Computed values

* Li$_2$MgGa in F$\bar{4}$3m: r²SCAN ΔH$_f$ -0.3 eV/atom